Q: What does PBEsol give for a (110) film of Sc3RuAg2 (about 9 Å thick (on the ordered crystal's own axes), with Cd for the outermost Ag)?
A: The workfunction is 3.98 eV.

Task: estimate the HISS result for the $\mathrm{S_{Se}}^{0}$ defect (site 2 of 5) in a sheet of TaHf$_{2}$SSe$_{5}$ (27 atoms per supercell) (remark: doubtful).
Answer: workfunction 5.00 eV

Task: estimate the HSE06 result for the (010) surface of Y6AuSe5 (C2/m) (18.2 Å film).
Answer: workfunction 2.72 eV

Task: estimate the HSE06 result for Ni$_{2}$PtRu(100) surface (I$\bar{4}$m2) (thickness t = 3.6 Å).
Answer: workfunction 4.93 eV

Q: What does r2SCAN+D3(BJ) give for a sheet of PoSbBr (P3m1) (3 layers) (remark: doubtful)?
A: The workfunction is 6.54 eV.

Q: What does SOGGA give for the (110) surface of In5Sn6 (C2/m) (10.8 Å film) (remark: doubtful: the cells may differ in a second way, such as a distortion that only some of them made, so their differences needn't come from the stated change)?
A: The workfunction is 4.01 eV.

Task: estimate the optB88-vdW result for the (001) surface of η-AuSn4 (Ccce) (13.0 Å film).
Answer: workfunction 4.27 eV

Q: What does r2SCAN+SOC give for RuHf$_{2}$Si$_{2}$(100) surface (P4/mbm) (thickness t = 18.8 Å)?
A: The workfunction is 4.16 eV.

Q: What does PBEsol give for ordered AlP$_{0.5}$Sb$_{0.5}$(110) surface (I$\bar{4}$2d) (thickness t = 6.2 Å)?
A: The workfunction is 5.16 eV.

Q: What does LDA give for PdPtTe$_{2}$Se$_{2}$(010) surface (P2$_{1}$/c) (thickness t = 6.5 Å) (remark: doubtful)?
A: The workfunction is 5.39 eV.

Q: What does r2SCAN+SOC give for PtY$_{3}$Mg$_{3}$Si$_{2}$(10$\bar{1}$0) surface (P$\bar{6}$2m) (thickness t = 6.2 Å)?
A: The workfunction is 3.00 eV.

Task: estimate the HSE06 result for a (010) film of BaIr2Sn2 (about 12 Å thick (on the ordered crystal's own axes)).
Answer: workfunction 3.77 eV

Task: estimate the LDA result for Zr$_{2}$Mg(10$\bar{1}$1) surface (C2/m) (thickness t = 13.7 Å).
Answer: workfunction 3.97 eV

Task: estimate the LDA result for Ga$_{2}$Au$_{2}$Y(100) surface (I4/mmm) (thickness t = 6.0 Å).
Answer: workfunction 4.00 eV

Task: estimate the LDA result for Al$_{2}$Nb$_{2}$Ti$_{3}$(0001) surface (R$\bar{3}$m) (thickness t = 13.3 Å).
Answer: workfunction 3.46 eV

Q: What does HSE06 give for a (100) thin film of W$_{8}$Nb (thickness ≈ 10 Å, Ta substituted for the outermost W)?
A: The workfunction is 4.26 eV.

Q: What does BEEF-vdW give for Mo$_{2}$TaSi$_{6}$(001) surface (C2/m) (thickness t = 9.0 Å)?
A: The workfunction is 4.41 eV.

Task: estimate the PBEsol result for the (010) surface of CoNiAs (Pnma) (7.0 Å film).
Answer: workfunction 4.72 eV

Task: estimate the PBEsol result for Ni$_{3}$Y$_{2}$B$_{6}$(010) surface (Cmmm) (thickness t = 12.9 Å).
Answer: workfunction 3.18 eV

Task: estimate the r2SCAN+rVV10 result for a 2D sheet of Ni$_{2}$TaTe$_{3}$ (P2$_{1}$/m) (thickness 1 layer).
Answer: workfunction 4.67 eV

Task: estimate the r²SCAN result for Co$_{6}$BSn$_{2}$(111) surface (Fm$\bar{3}$m) (thickness t = 17.2 Å).
Answer: workfunction 4.36 eV

Q: What does HSE12s give for Pb$_{3}$Au(100) surface (I$\bar{4}$2m) (thickness t = 9.0 Å)?
A: The workfunction is 3.86 eV.

Task: estimate the r²SCAN result for InRh$_{2}$Pu$_{2}$(100) surface (P4/mbm) (thickness t = 3.7 Å).
Answer: workfunction 3.00 eV

Task: estimate the HSE06 result for a (100) thin film of CuAg$_{2}$Mg (~10 Å thick ({110} of the parent tetragonal lattice), outermost Ag replaced by Au).
Answer: workfunction 4.14 eV